compound & case & method & remark & ground-state partial charge on Ru from Bader analysis [e] & Bader charge of Ru with the core hole (hole charge included) [e] \\
\hline
Ru(0001), with a quarter layer of O in hcp hollows (2×2) & surface Ru atom (bonded to O and 9 Ru, and to O of the adsorbate; 1.1 Å below the adsorbate-free surface's top heavy atom; one of 2 alike) beside intact adsorbed O3, coverage 0.99 per nm² & r2SCAN on r2SCAN+rVV10 geometries & at best metastable, as a reacted form is lower & 0.42 & 0.09 \\